AlH(CH3)2Cl adsorbed on Al-terminated NiAl(100) by rev-vdW-DF2 (remark: a bond is so stretched that an adsorbate may be little more than its pieces; some starts fell apart, so it may be short-lived) → Al–H bond length in the adsorbate 1.86 angstrom